Calculated properties

When an O atom (bonded to C and Hf; accepting an H bond from O; one of 4 alike) of intact adsorbed Hf(OMe)4 on α-cristobalite SiO₂(101) with 4.9 Q³ silanols/nm² (coverage 0.61 per nm²) is calculated with r²SCAN ΔSCF on r²SCAN+rVV10 geometries (remark: its lab check passed, but had no case like this), the O 1s binding energy (referenced to the vacuum level of the adsorbate-free surface, calibrated to one measured line) is 536.63 eV, the O 1s core-level shift with respect to the substrate line is -1.35 eV, the O 1s BE shift from the substrate line (initial-state part only) is -0.91 eV and the O 1s final-state shift vs. the substrate line is -0.44 eV.

When an O atom (in CO; bonded to C) of reacted CO (inserted into a surface Ge-Si bond) on Si₀.₅Ge₀.₅(100)-(2×1) with the dangling bond of every dimer atom saturated by one H (coverage 0.82 per nm²) is calculated with r²SCAN ΔSCF on r²SCAN+rVV10 geometries (remark: one random arrangement of the alloy; other products may be lower; less sure, as electrons probably drifted into a level that the hole pulls down), the O 1s binding energy (referenced to the vacuum level of the adsorbate-free surface, calibrated to one measured line) is 535.61 eV.

We ran PBEsol ΔSCF on r²SCAN+rVV10 geometries on a surface O atom (bonded to 2 Hf, and to Mo of the adsorbate; 0.2 Å above the adsorbate-free surface's top heavy atom) beside the adsorbed product of the step MoO2Cl2 → MoO2Cl* + Cl* on clean monoclinic HfO₂(-111) surface (coverage 0.76 per nm²) (remark: its lab check passed, but had no case like this; the product may have lower forms) and found that its O 1s binding energy (referenced to the vacuum level of the adsorbate-free surface, calibrated to one measured line) is 536.58 eV and its O 1s core-level shift with respect to the substrate line is 0.93 eV.

We ran PBEsol ΔSCF on r²SCAN+rVV10 geometries on a surface O atom (bonded to H and 2 Al, and to Hf of the adsorbate; donating an H bond to O; 1.3 Å below the adsorbate-free surface's top heavy atom) beside intact adsorbed HfBr4 on amorphous Al₂O₃ with a surface OH density of 7.2 nm⁻² (coverage 0.90 per nm²) (remark: its lab check passed, but had no case like this; one small patch, and a learned potential made the glass; the surface is metastable, as it has a lower form; a bond of the surface opens) and found that its O 1s binding energy (referenced to the vacuum level of the adsorbate-free surface, calibrated to one measured line) is 537.25 eV and its O 1s core-level shift with respect to the substrate line is 1.21 eV.

When an O atom (bonded to H and C, and to Zr of the surface; donating an H bond to O) of intact adsorbed acetylacetone (enol) on hydroxylated monoclinic ZrO2(-111), with 4.5 bridging OH per nm² (coverage 0.75 per nm²) is calculated with r²SCAN ΔSCF on r²SCAN+rVV10 geometries (remark: its lab check passed, but had no case like this; at best metastable, as a reacted form is lower; a bond of the surface opens), the O 1s binding energy (referenced to the vacuum level of the adsorbate-free surface, calibrated to one measured line) is 537.69 eV, the O 1s core-level shift with respect to the substrate line is 3.03 eV, the O 1s BE shift from the substrate line (initial-state part only) is 1.76 eV and the O 1s final-state shift vs. the substrate line is 1.27 eV.

We ran PBEsol ΔSCF on r²SCAN+rVV10 geometries on a surface O atom (bonded to 3 Ir, and to Ti of the adsorbate; 0.1 Å above the adsorbate-free surface's top heavy atom) beside intact adsorbed TiCl4 on Ir(111) surface with a 1/4 ML (2×2) oxygen overlayer in fcc hollow sites (coverage 0.98 per nm²) (remark: its lab check passed, but had no case like this) and found that its O 1s core-electron binding energy (CEBE) from E_F on a scale anchored to one measured line is 530.82 eV.

When an O atom (bonded to H and C) of intact adsorbed EtCOOH on bare Ru(0001) slab (coverage 0.99 per nm²) is calculated with PBEsol ΔSCF on r²SCAN+rVV10 geometries (remark: its lab check passed, but had no case like this), the O 1s core-electron binding energy (CEBE) from E_F on a scale anchored to one measured line is 533.10 eV.

When an O atom (bonded to H and O, and to Ru of the surface) of intact adsorbed H2O2 on bare RuAl(110) surface (coverage 1.00 per nm²) is calculated with PBEsol ΔSCF on r²SCAN+rVV10 geometries (remark: its lab check passed, but had no case like this; at best metastable, as a reacted form is lower), the O 1s core-electron binding energy (CEBE) from E_F on a scale anchored to one measured line is 533.18 eV.

When an O atom (bonded to C, and to Rh of the surface) of intact adsorbed EtCOOH on bare Rh(111) (coverage 1.01 per nm²) is calculated with PBEsol ΔSCF on r²SCAN+rVV10 geometries (remark: its lab check passed, but had no case like this), the O 1s core-electron binding energy (CEBE) from E_F on a scale anchored to one measured line is 532.13 eV.

We ran HSE06 ΔSCF on r²SCAN+rVV10 geometries on an O atom (bonded to C and Ti; one of 4 alike) of gaseous tetrakis(tert-butoxo)titanium (Ti(OtBu)4) (isolated molecule) and found that its O 1s binding energy (referenced to the vacuum level, calibrated to one measured line) is 536.17 eV and its E_B(O 1s) − E_B(O 1s of O bonded to 2 H in gas-phase H₂O) is -3.73 eV.

When an O atom (bonded to 2 W at 2.07 to 2.54 Å and 2 Zr at 2.09 to 2.18 Å; 1.7 Å into the orthorhombic Hf0.5Zr0.5O2 from the electrode's outer plane that the polarization points towards) in a stack of orthorhombic Hf₀.₅Zr₀.₅O₂ film between (001)-oriented tungsten electrodes, with 6.0 extra oxygen atoms per square nanometer is calculated with PBEsol ΔSCF on r²SCAN geometries (remark: atoms' shifts narrowly missed their lab check; one small model of the interface; the stack has a lower, rebuilt form; the oxide's binding energies are probably too high), the BE(O 1s) from the Fermi level after calibration against a single measured line is 530.85 eV.

When an O atom (bonded to N, and to Ti of the surface) of intact adsorbed NO on TiN(111), with a full layer of O in the places of the next N, and H on one O in three (coverage 1.08 per nm²) is calculated with r²SCAN ΔSCF on r²SCAN+rVV10 geometries (remark: its lab check passed, but had no case like this; an idealized termination; a bond of the surface opens), the O 1s core-electron binding energy (CEBE) from E_F on a scale anchored to one measured line is 530.91 eV.

When a surface O atom (bonded to H and 2 Zn, and to Mg of the adsorbate; 1.8 Å below the adsorbate-free surface's top heavy atom) beside the adsorbed product of the step O-H* + O-Mg(C5H5)* → (O)2Mg* + CpH (earlier: MgCp2 binds at O-H and loses Cp as CpH) on amorphous InGaZnO4 with 6.9 OH per nm² (coverage 0.86 per nm²) is calculated with r²SCAN ΔSCF on r²SCAN+rVV10 geometries (remark: its lab check passed, but had no case like this; one small patch, and a learned potential made the glass; the surface is metastable, as it has a lower form; the product may have lower forms), the O 1s binding energy (referenced to the vacuum level of the adsorbate-free surface, calibrated to one measured line) is 537.20 eV, the O 1s core-level shift with respect to the substrate line is 2.65 eV, the O 1s BE shift from the substrate line (initial-state part only) is 1.29 eV and the O 1s final-state shift vs. the substrate line is 1.36 eV.